Computed values

cubic ordered Ga<sub>0.75</sub>Al<sub>0.25</sub>P (No. 215), molybdenum at an interstitial site, atomically ordered alloy | r2SCAN | Bader charge of the Mo atom in charge state +2 0.67 e | Bader charge of the Mo atom in charge state +1 0.49 e | Bader charge of the Mo atom in charge state 0 0.31 e